Simulation summary

compound & space group & experimental value & theory & result \\
\hline
Zn$_{4}$Ta$_{2}$O$_{9}$ & P$\bar{3}$c1, No. 165 & - & DFT (r2SCAN) & r²SCAN fraction of the positive part of CTE(300 K) compensated by modes with γ$_{i}$ < 0 0.00 %; r2SCAN full-QHA average linear CTE at room temperature 10.4 ppm/°C \\
Y$_{5}$Ru$_{2}$O$_{12}$ & C2/m, No. 12 & - & DFT (r2SCAN) & r²SCAN fraction of the positive part of CTE(300 K) compensated by modes with γ$_{i}$ < 0 0.00 %; r2SCAN full-QHA average linear CTE at room temperature 6.5 ppm/°C \\
BeGaBO4 & R-3 & - & DFT (r2SCAN) & r²SCAN fraction of the positive part of CTE(300 K) compensated by modes with γ$_{i}$ < 0 17 %; r2SCAN full-QHA average linear CTE at room temperature 2.8 ppm/°C \\
CaPt3O6 & Cmmm & - & DFT (r2SCAN) & r²SCAN fraction of the positive part of CTE(300 K) compensated by modes with γ$_{i}$ < 0 1 %; lowest linear thermal expansion coefficient in any direction at room temperature (r2SCAN) 4.9 ppm/°C; highest linear thermal expansivity over all directions at room temperature from r2SCAN 5.6 ppm/°C \\
MgIr$_{2}$O$_{4}$ & Fd$\bar{3}$m, No. 227 & - & DFT (r2SCAN) & r²SCAN fraction of the positive part of CTE(300 K) compensated by modes with γ$_{i}$ < 0 8 %; r2SCAN full-QHA average linear CTE at room temperature 4.3 ppm/°C \\
zinc blende Ge$_{0.5}$Si$_{0.5}$ & - & - & DFT (r2SCAN) & r²SCAN fraction of the positive part of CTE(300 K) compensated by modes with γ$_{i}$ < 0 11 %; r2SCAN full-QHA average linear CTE at room temperature 4.6 ppm/°C; isochoric thermal pressure coefficient with all vibrational modes fully excited (r2SCAN) 1.32 MPa/K \\
Mg$_{3}$HfNi$_{8}$Ga$_{4}$ & P$\bar{6}$m2, No. 187 & - & DFT (r2SCAN) & r²SCAN fraction of the positive part of CTE(300 K) compensated by modes with γ$_{i}$ < 0 0.00 %; r2SCAN full-QHA average linear CTE at room temperature 14.7 ppm/°C \\
rock salt sodium fluoride & Fm$\bar{3}$m, No. 225 & - & DFT (r2SCAN) & r²SCAN fraction of the positive part of CTE(300 K) compensated by modes with γ$_{i}$ < 0 0.00 % \\
MgO & Fm-3m & linear thermal expansion coefficient = 13.5 10⁻⁶/K (average) & DFT (r2SCAN) & r²SCAN fraction of the positive part of CTE(300 K) compensated by modes with γ$_{i}$ < 0 0.00 %; r2SCAN full-QHA average linear CTE at room temperature 11.2 ppm/°C \\
YThB$_{5}$ & Pnma, No. 62 & - & DFT (r2SCAN) & r²SCAN fraction of the positive part of CTE(300 K) compensated by modes with γ$_{i}$ < 0 0.00 %; r2SCAN full-QHA average linear CTE at room temperature 5.9 ppm/°C; r2SCAN thermal pressure coefficient between 300 and 1000 K 3.07 MPa/K \\
ordered Hf$_{0.5}$Zr$_{0.5}$Cu & P1, No. 1 & - & DFT (r2SCAN) & r²SCAN fraction of the positive part of CTE(300 K) compensated by modes with γ$_{i}$ < 0 0.00 %; r2SCAN full-QHA average linear CTE at room temperature 11.2 ppm/°C; CTE-mismatch stress per kelvin on a Si substrate (r2SCAN CTE) 1.44 MPa/K \\
Sc$_{2}$IrO$_{6}$ & P4$_{2}$/mnm, No. 136 & - & DFT (r2SCAN) & r²SCAN fraction of the positive part of CTE(300 K) compensated by modes with γ$_{i}$ < 0 15 %; r2SCAN full-QHA average linear CTE at room temperature 4.4 ppm/°C \\
Mn$_{2}$GaCr$_{3}$Se$_{8}$ & R$\bar{3}$m, No. 166 & - & DFT (r2SCAN) & r²SCAN fraction of the positive part of CTE(300 K) compensated by modes with γ$_{i}$ < 0 4 %; r2SCAN full-QHA average linear CTE at room temperature 9.0 ppm/°C \\
YRh(BO$_{3}$)$_{2}$ & R32, No. 155 & - & DFT (r2SCAN) & r²SCAN fraction of the positive part of CTE(300 K) compensated by modes with γ$_{i}$ < 0 20 %; r2SCAN full-QHA average linear CTE at room temperature 3.2 ppm/°C \\
Sr$_{2}$SiO$_{4}$ (distrontium silicate) & Pnma, No. 62 & - & DFT (r2SCAN) & r²SCAN fraction of the positive part of CTE(300 K) compensated by modes with γ$_{i}$ < 0 11 %; r2SCAN full-QHA average linear CTE at room temperature 7.6 ppm/°C; highest linear thermal expansivity over all directions at room temperature from r2SCAN 13.3 ppm/°C; lowest linear thermal expansion coefficient in any direction at room temperature (r2SCAN) 3.0 ppm/°C; minimum axial CTE at room temperature (r2SCAN) 3.0 ppm/°C; r2SCAN thermal expansion anisotropy α$_{max}$ − α$_{min}$ over the three axes at room temperature 10.3 ppm/°C \\